Simulation summary

C₇H₈O₉PbS (P-1) by r2SCAN+rVV10 shifted to the HSE06 gap => refractive index at 589 nm (at 34° from a) 1.64, refractive index at 589 nm (at 24° from c) 1.92, refractive index at 589 nm (at 32° from b) 2.04